| Crystal | Space group | Case | Theory | Theoretical band gap [eV] |
|---|---|---|---|---|
| SnSi7 | Pm | - | HSE03 | 0.36 |
| Ge5Si3 | P3m1 | P = 2 GPa | DFT-HSE06 | 0.83 |
| PdTaNb2Si4 | Pm | - | rev-vdW-DF2 | 0.00 |
| GeSi3 | R-3m | - | DFT-r2SCAN | 0.00 |
| PtZrPb3Se7 | I4mm | - | DFT-PBE | 0.00 |
| CsS2O6 | Fd-3m | - | DFT-r2SCAN | 0.00 |
| MoW2Si6 | C2/m | -3% (001) biaxial strain | DFT-PBEsol | 0.00 |
| TaSi3C4 | P3m1 | +0.8% uniaxial strain parallel to [0001] | GFN1-xTB (tight binding) | 0.00 |
| Al3NiRu | I4mm | - | SCAN | 0.00 |
| Nb4TiHf2N7 | Imm2 | shear strain of +2.25% between the [100] and [001] directions | DFT-PBEsol | 0.00 |
| Al2AsSb | P-4m2 | P-4m2 ordering | RPBE | 0.84 |
| MoWCa2O8 | C2 | - | HSE06@PBE | 5.08 |